PET-OMat-S (machine-learned potential) predicts that Nb$_5$V$_2$ [I4/mmm, #139] has a formation enthalpy of 0.1 eV atom⁻¹.

GGA-PBEsol predicts that Pb$_2$CaNAs [P4/mmm, #123] has a formation enthalpy of -0.1 eV atom⁻¹.